At the MACE-MPA-0 (machine-learned potential) level, a neutral Se vacancy in Cr2S3Se [P3m1] (24-atom cell, from the pure elements) (remark: doubtful: it includes the strain energy of another functional's geometry) shows a formation energy E_f of 0.52 eV.